formula & symmetry & system & functional & remark & conduction band minimum below the vacuum level [eV] & measured \\
\hline
ordered Mg$_{0.2}$Hg$_{0.8}$Se(100) surface & I-4m2 & film 6.5 angstroms in thickness & r2SCAN meta-GGA & - & 4.5 & - \\
Al$_{2}$GaIn$_{2}$Sb$_{5}$(100) surface & I-4m2 & film 4.5 angstroms in thickness & PBEsol+D3 & - & 3.8 & - \\
ordered GaP$_{0.75}$Sb$_{0.25}$(010) surface & Cm & film 4.0 angstroms in thickness & AM05 & - & 3.4 & - \\
LuGdO$_{3}$(001) surface & Pnma & film 8.4 angstroms in thickness & HSE06 hybrid DFT & - & 2.0 & - \\
orthorhombic perovskite FeNaF$_{3}$(100) surface & - & film 5.7 angstroms in thickness & r2SCAN meta-GGA & - & 2.7 & - \\
MgZnSe2 & Pmn21 & (100) surface, 6.1 Å film & vdW-DF-cx & - & 3.3 & - \\
RbAgInCl6 & C2 & (100) surface, 13.8 Å film & r2SCAN meta-GGA & - & 6.5 & - \\
Cu$_{2}$SiSeTe$_{2}$(100) surface & Cmc2$_{1}$ & film 12.2 angstroms in thickness & HSE06 hybrid DFT & - & 3.7 & - \\
M-type TaGdO$_{4}$(010) surface & - & film 16.5 angstroms in thickness & HSE06 hybrid DFT & - & 2.9 & - \\
W$_{2}$Ta$_{2}$O$_{11}$ & R-3m & two-dimensional structure, 2-layer slab & HISS & - & 5.7 & - \\
CuC3NH4I & - & neutral N-on-C antisite (next to 1 H) in a sheet, 40-atom cell & r2SCAN+rVV10 & doubtful & 3.3 & - \\
monoclinic RuP$_{4}$(010) surface & - & film 7.0 angstroms in thickness & r2SCAN+rVV10 & - & 5.1 & - \\
YHOSe(100) surface & P2$_{1}$/m & film 20.6 angstroms in thickness & r2SCAN meta-GGA & - & 2.8 & - \\
UNa$_{4}$O$_{5}$(001) surface & I4/m & film 6.9 angstroms in thickness & r2SCAN+rVV10 & - & 2.2 & - \\
SnTeS4 & C2/m & sheet, 5 layers & r2SCAN+D3(BJ)-ATM+SOC & doubtful: the cell may not be fully relaxed & 5.1 & - \\
α-V$_{2}$O$_{5}$(100) surface & Pmmn & film 8.8 angstroms in thickness & r2SCAN+D3(BJ)-ATM & doubtful: the cell isn't fully relaxed & 5.7 & V2O5 (Pmmn): electron affinity = 6.46 eV \\